Calculated properties

When intermetallic Sr<sub>8</sub>MgIn<sub>2</sub> (Immm) is calculated with TM (remark: doubtful: it includes the strain energy of another functional's geometry), the formation energy is -0.13 eV per atom.